crystal	symmetry	lab value	theory	result
SrSbS2F	P4/nmm	-	r2SCAN+rVV10	distance to the next valence band 0.00 eV
beta-cuprous thiocyanate	P63mc	-	r²SCAN	mean Bader basin volume (Cu) 14.0 Å³; mean Bader basin volume (C) 11.7 Å³; mean Bader basin volume (N) 21.3 Å³; mean Bader basin volume (S) 20.9 Å³
yttrium chromium tin oxide YCrSnO6	Cc	-	r2SCAN+U	elastic constant (C44) 76.9 GPa; elastic constant (C55) 64.4 GPa; elastic constant (C66) 64.6 GPa; elastic constant (C15) 20.9 GPa; elastic constant (C25) -25.9 GPa; elastic constant (C35) -1.9 GPa
Sn6AsTe3S2	C2/m	-	r2SCAN+rVV10	resistivity times mean free path along worst axis 30.3 ×10⁻¹⁶ Ω m²
silver magnesium chloride Ag2Mg3Cl8	C2/m	-	r²SCAN	electron mass (at 2° from [10−1]) 0.39 m_e; electron mass (along b) 0.42 m_e; electron mass (at 22° from the normal to the ab plane) 0.43 m_e
cesium silver ruthenium chloride CsAgRuCl6	C2	-	r2SCAN+rVV10	formation energy -1.1 eV/atom
MgMn4Rh5 intermetallic	P4/mmm	-	r²SCAN	magnetic moment 0.0 μB/atom
Mg2Zn5Ga3 intermetallic	Ibam	-	r²SCAN	unscreened plasma energy of free electrons 6.78 eV; least unscreened plasma energy over polarisations 4.66 eV; lowest plasmon 12.83 eV; plasmonic quality −ε1/ε2 at 633 nm 0.34; sunlight absorbed by an opaque piece 27 %; daylight through a 10 nm film 12 %
MgPt6Bi intermetallic	P4/mmm	-	r²SCAN	volume 16 Å³/atom
AlVAsO6	P42nm	-	r2SCAN+U	bulk over shear modulus 1.62; longitudinal sound speed 9.58 km/s; transverse sound speed 5.58 km/s; mean sound speed 6.19 km/s; Debye temperature 879 K; minimum lattice thermal conductivity 2.6 W/(m K)
rubidium copper bromide Rb2CuBr7	I4/mmm	-	r2SCAN + SOC	valence spin splitting 0.00 meV; valence spin splitting coefficient α 0.00 eV Å; conduction spin splitting 0.00 meV; conduction spin splitting coefficient α 0.00 eV Å
ZrNi4Ru intermetallic	F-43m	-	r²SCAN	shear modulus 98.5 GPa; Young's modulus 254 GPa; Poisson ratio 0.29; density 9.35 g/cm³; hydrostatic bulk modulus 202 GPa; universal anisotropy index 0.05
YPdAl3 intermetallic	P21/m	-	r²SCAN	colour CIELAB (L*) 80; colour CIELAB (a*) 0.00; colour CIELAB (b*) 4; colour CIELAB (C*) 4
Ba3AgGa intermetallic	C2/m	-	r²SCAN	magnetic moment 0.1 μB/atom
Nd2GeB2O8	Pbcn	-	r²SCAN	electron effective mass 0.79 m_e
C2H8ClNS	P21/c	-	r2SCAN + SOC	valence spin splitting 0.00 meV; valence spin splitting coefficient α 0.00 eV Å; conduction spin splitting 0.00 meV; conduction spin splitting coefficient α 0.00 eV Å
antifluorite dipotassium hexabromorhenate	Fm-3m	density = 4.4 g/cm³ (J1_1 type, X-ray density), formation enthalpy = -1036 kJ/mol (single crystal, 298 K)	r2SCAN+rVV10	energy above hull 0.0 meV/atom; cohesive energy 3.26 eV/atom; density 4.52 g/cm³; formation energy with spin-orbit coupling -1.164 eV/atom
CrSr2SbO6	I4/m	-	r2SCAN+U	gap slope with pressure 20.7 meV/GPa; theoretical gap slope with log volume -3.54 eV; theoretical least direct gap slope with log volume -3.56 eV; log moment slope with log volume 0.14; hydrostatic bulk modulus 171 GPa
rubidium silver gallium bromide RbAgGa2Br8	P-3	-	r2SCAN+rVV10	electrons per atom (filled shells, Ga 4p) 1.6; electrons per atom (filled shells, Br 4p) 5.4; band centre from the valence band top (filled shells, Br 4p) -2.02 eV
LiPd intermetallic	P-6m2	-	r²SCAN	states at the Fermi level 0.27 per eV per atom
WNiPt6 intermetallic	I4/mmm	-	r²SCAN	unscreened plasma energy of free electrons 4.55 eV; least unscreened plasma energy over polarisations 4.05 eV; plasmonic quality −ε1/ε2 at 633 nm 0.33; sunlight absorbed by an opaque piece 30 %; daylight through a 10 nm film 13 %; width of hyperbolic range 0.00 eV
lanthanum iron palladium germanide La3Fe2Pd2Ge4	Immm	-	r²SCAN	field gradient Vzz (Fe) 0.72 ×10²¹ V/m²; field gradient's asymmetry (Fe) 0.27; field gradient Vzz (Pd) 18.4 ×10²¹ V/m²; field gradient's asymmetry (Pd) 0.02; quadrupole coupling size (Pd) 293 MHz; highest NQR line (Pd) 88.0 MHz
Y4In2O	I4/mmm	-	r²SCAN	resistivity times mean free path along worst axis 93.5 ×10⁻¹⁶ Ω m²
Sr2RhPuO6	P21/c	-	r²SCAN	electron mass (at 9° from the normal to the ab plane) 4.3 m_e; electron mass (along b) 12 m_e; electron mass (at 9° from a) 21 m_e